First-principles data

| Formula | Symmetry | System | Functional | Harmonic average of the effective mass of holes over crystal directions [mₑ] |
|---|---|---|---|---|
| GeTiO3 | P4mm | at 8 GPa | r²SCAN | 0.567 |